Simulation summary

crystal  space group  system  method  remark  result
HfPtPd2  I4/mmm  (100) surface, 9.9 Å film  PBEsol  -  average DOS within approximately ±0.2 eV of the Fermi level 0.388 states/eV per atom
Sc2IrCoGa4(010) surface  No. 38  4.1 Å film  HSE06  -  average DOS within approximately ±0.2 eV of the Fermi level 0.631 states/eV per atom
La3AuZn2  -  (110) film, about 8 Å thick, with Cu for the outermost Au  r²SCAN  -  average DOS within approximately ±0.2 eV of the Fermi level 0.999 states/eV per atom
PdCu2Al  No. 216  -  PBEsol  -  average DOS within approximately ±0.2 eV of the Fermi level 0.323 states/eV per atom; ⟨vF⟩ 10.49 10⁵ m/s; C11 162.8 GPa; C12 164.0 GPa; C44 93.96 GPa
Ti2SnN(11-20) surface  No. 194  6.3 Å film  r2SCAN+SOC  -  average DOS within approximately ±0.2 eV of the Fermi level 0.469 states/eV per atom
Hf3Ti2C5  No. 71  -  r²SCAN  -  average DOS within approximately ±0.2 eV of the Fermi level 0.125 states/eV per atom
Ca2PdAu(110) surface  No. 225  5.0 Å film  PBEsol  doubtful  average DOS within approximately ±0.2 eV of the Fermi level 0.462 states/eV per atom
rutile vanadium(IV) oxide(001) surface  -  7.0 Å film  LDA  -  average DOS within approximately ±0.2 eV of the Fermi level 0.658 states/eV per atom; electron spin polarization in an energy window around EF 46.87 %; largest atomic spin magnetic moment 0.759 μB
Zr2CoNiSb2(110) surface  No. 122  8.5 Å film  r2SCAN+rVV10  -  average DOS within approximately ±0.2 eV of the Fermi level 0.507 states/eV per atom
AgCu3(001) surface  No. 129  13.7 Å film  vdW-DF3-opt2  -  average DOS within approximately ±0.2 eV of the Fermi level 0.286 states/eV per atom
Sc3Pd2  No. 123  -  vdW-DF3-opt2  -  average DOS within approximately ±0.2 eV of the Fermi level 1.085 states/eV per atom
Pd2AsTe  -  film with its surfaces parallel to the (11-20) planes, about 8 Å thick, with S for the outermost Te  LDA  doubtful  average DOS within approximately ±0.2 eV of the Fermi level 0.467 states/eV per atom
TiAl2(001) surface  No. 141  6.0 Å film  r²SCAN  -  average DOS within approximately ±0.2 eV of the Fermi level 0.390 states/eV per atom
Ag8Cu(0001) surface  No. 162  20.8 Å film  HSE06  -  average DOS within approximately ±0.2 eV of the Fermi level 0.238 states/eV per atom
Nb2Ru(10-10) surface  No. 164  11.7 Å film  PBEsol  -  average DOS within approximately ±0.2 eV of the Fermi level 0.873 states/eV per atom
Ni2CuIn2  No. 156  -  LDA  -  average DOS within approximately ±0.2 eV of the Fermi level 0.579 states/eV per atom